Simulation summary

wurtzite AlN with Zn on 18.8% of the cation sites and compensating vacancies on 6.25% of the N sites, zero pressure, one Al$_{39}$Zn$_9$N$_{45}$ SQS
functional: DFT (PBEsol)
remark: the same calculation in r2SCAN+rVV10 missed its lab check
in-plane optical dielectric constant (perpendicular to c): 4.96
out-of-plane optical dielectric constant (parallel to c): 5.34